Computed values

r²SCAN predicts that Mg in an interstitial position in ZrN in Fm3̄m (remark: not checked against measurements) has a solution energy (against bulk Mg) of 8.52 eV.
r²SCAN gives a Pd-for-Al substitution in PtAl₂ in Fm3̄m (remark: not checked against measurements) a solution energy (against bulk Pd and bulk Al) of 1.07 eV.
r2SCAN+rVV10 on rescaled r2SCAN geometries predicts that Cl trapped at a vacancy of C in NbC in Fm-3m (Cl next to 6 Nb and 12 C, including the vacancy's formation, Cl taken from Cl2 gas, removed C referred to the pure element) (remark: not checked against measurements; the defect's cell may have distorted, which slightly raises its energy) has a solution energy (without zero-point energy) of 1.75 eV and a solution energy (with zero-point energy from r2SCAN) of 1.79 eV.
r2SCAN+rVV10 on rescaled r2SCAN geometries predicts that fluorine trapped by the aluminum vacancy in Ti₂AlC in P6₃/mmc (F next to 3 Ti, including the vacancy's formation, F taken from F2 gas, removed Al referred to the pure element) (remark: not checked against measurements) has a solution energy (without zero-point energy) of -1.95 eV and a solution energy (with zero-point energy from r2SCAN) of -1.93 eV.
optB86b-vdW on r2SCAN geometries gives an Y-for-Mo substitution in Mo₂N in I4₁/amd (remark: not checked against measurements; the host's order may not be its lowest; the perfect host can distort, which makes this less sure; may not be converged with the cell's size) a solution energy (against bulk Y and bulk Mo) of -1.19 eV.
PBEsol on r2SCAN geometries predicts that Cd on N's site in Ti2N in P42/mnm (remark: not checked against measurements) has a solution energy (against bulk Cd and N2) of 9.73 eV.
r²SCAN predicts that an extra Rh atom in amorphous Ga2O3 (charge +3, Fermi level at mid-gap, mean over cells' lowest sites) (remark: not checked against measurements; a learned potential made the glass) has a solution energy (against bulk Rh) of 0.85 eV and a solution energy (against a free Rh atom) of -4.56 eV.
RPBE on rescaled r2SCAN geometries predicts that Br in an interstitial position in TaN in P6̄m2 (most stable site, Br takes a site of N and pushes that atom out, Br next to 6 N and 6 Ta, host N displaced off the lattice sites, Br taken from HBr with release of H2) (remark: not checked against measurements; the small cell strains the interstitial, raising its energy) has a solution energy (without zero-point energy) of 12.04 eV and a solution energy (with zero-point energy from r2SCAN) of 12.07 eV.
r²SCAN gives Sn on Si's site in ZrSi2 in Cmcm (the lowest of the inequivalent sites, rich limits set by the pure elements or spontaneous vacancies, ignoring other compounds) (remark: not checked against measurements) a solution energy (Zr-rich, Sn from bulk Sn) of -0.25 eV and a solution energy (Si-rich, Sn from bulk Sn) of 0.54 eV.
r²SCAN predicts that a Cd-for-Si substitution in TiSi₂ in Fddd (remark: not checked against measurements) has a solution energy (against bulk Cd and bulk Si) of 2.30 eV.
RPBE on rescaled r2SCAN geometries gives boron trapped by the nickel vacancy in Ni₂Al₃ in P3̄m1 (B next to 8 Al and 3 Ni, including the vacancy's formation, B taken from α-rhombohedral B, removed Ni referred to the pure element) (remark: not checked against measurements) a solution energy (without zero-point energy) of 2.52 eV.
RPBE on r2SCAN geometries predicts that a Ge-for-Mo substitution in MoP in P6̄m2 (rich limits set by the pure elements or spontaneous vacancies, ignoring other compounds) (remark: not checked against measurements) has a solution energy (Mo-rich, Ge from bulk Ge) of 3.84 eV and a solution energy (P-rich, Ge from bulk Ge) of 2.59 eV.